First-principles data

Formula	Space group	Theory	Remark	Mixing enthalpy with respect to Cmc21 Y3GaS6 and Cmc21 Y3GaSe6 [meV per atom]
Y3GaSe4S2	P1, #1	AM05	doubtful: it includes the strain energy of another functional's geometry	5.628